Computed values

Within LAK on r2SCAN geometries, an O atom (bonded to 3 Ga; 3.10 Å from the defect) at an O vacancy with one H 3.0 Å away (charge -1; as H on metal; the missing O was bonded to 3 Ga; the metals nearest to the vacant site are Ga at 1.0 Å, Ga at 1.8 Å, Ga at 2.5 Å, Ga at 3.0 Å and Ga at 3.2 Å) in a-Ga2O3 (remark: such values missed their lab check; a learned potential made the glass; metals trap two of the electrons; includes a lasting rearrangement of the glass) is found to have a C_Q (e²qQ/h) of ¹⁷O of 3.25 MHz.
polar o-phase (Pca21) ZrO2 containing uncompensated O vacancies at a site concentration of 1.56% (coherent with the polar phase's (111) plane at 0% biaxial strain, in its own energetically preferred orientation, Zr32O63 simulation cell) was studied in LDA (remark: not checked against measurements), where its energy relative to the polar o-phase (Pca2_1) film equals 0.0 meV per formula unit.
A S_C-C_Si pair in 4H-SiC (4H polytype, charge state +1, point group Cs) was studied in HSE06 at r2SCAN's lattice, where its mean C–C distance (defect C to 3 neighbours) equals 1.574 Å.
Cd migration by the vacancy mechanism in Ti2N in P42/mnm (on Ti's site, paired with a vacancy of Ti, rich limits set by the pure elements or spontaneous vacancies, ignoring other compounds) was studied in RPBE on r2SCAN geometries (remark: the same calculation in r2SCAN missed its lab check; diffusion in real samples may be far faster), where its activation energy of diffusion with equilibrium vacancies, Ti-rich equals 4.72 eV and its activation energy of diffusion with equilibrium vacancies, N-rich equals 2.95 eV.